Simulation summary

At the DFT-r2SCAN level, the (010) surface of Zn3Hg2Se4Te in Imm2 (6.3 Å thick layer) shows an ionization energy of 5.0 eV.